Within PBE0@PBE, the (001) surface of beta-TaNO (P21/c) (10.2 Å film) is found to have a CBM depth below vacuum of 4.27 eV.